First-principles data

Calculations on orthorhombic SnAgCa$_{4}$N$_{2}$ (Amm2, orthorhombic) (+1.2% uniaxial strain along [001]) with PET-OMAD-S (machine-learned potential) yield a volume of 20.7 A^3/atom.
With r²SCAN, we obtain for tetragonal Ga$_{2}$InZn$_{3}$Rh$_{8}$Ti$_{2}$ (I4/mmm, tetragonal) a lattice parameter a of 6.051 Å, a lattice constant c of 12.28 Å, a crystal density of 10.12 g cm⁻³ and a mean nearest-neighbour distance of 2.613 Å.
Calculations on CdGaBiSe (R3m) with HSE06 yield a mean density of states in a window of roughly ±0.2 eV centred on E$_{F}$ of 0.018 states/eV per atom.
With r²SCAN, we obtain for rhombohedral Au$_{4}$BaSb$_{2}$ (R-3m, rhombohedral) a crystal density of 11.21 g cm⁻³, a mean nearest-neighbour distance of 2.854 Å, a lattice parameter a of 4.739 Å, a lattice constant c of 26.70 Å and an average first-shell bond length around the Au site of 3.037 Å.